Computed values

At the DFT-r2SCAN level, BaLaSi2 [Cmcm] shows a computed band gap of 0.00 eV.